Simulation summary

Within r²SCAN+rVV10 on r²SCAN geometries, an extra Cu atom in silicon-rich hydrogenated amorphous silicon nitride (SiN:H) with 13% H (charge +1, mean over cells) (remark: not checked against measurements; the glass is a bond-switching model) is found to have a barrier to diffuse 10 Å from its lowest-energy site of 2.03 eV.